compound	symmetry	functional	shear modulus G [GPa]	Young's modulus [GPa]	experiment
BaYZn₂Ge₂ (barium yttrium zinc germanide)	#194	DFT (r2SCAN)	45	110	-
Zn₂GeSiN₄	#4	DFT (r2SCAN)	114	288	-
anorthite (Al₂CaSi₂O₈)	#2	r2SCAN+rVV10	44	113	shear modulus 38 GPa (Ca-feldspar), Young's modulus 99 GPa (Ca-feldspar)
CoNiGa2	P4/mmm	DFT (r2SCAN)	72	191	-
CaFe2O4	Cmcm	DFT (r2SCAN)	85	220	-
ilmenite NaSbO₃	#148	DFT (r2SCAN)	42	108	-
RaIn₂P₂ (radium indium phosphide)	#194	r2SCAN+rVV10	34	84	-
V₃Cd₂BaKO₁₁	#14	r2SCAN+U	21	55	-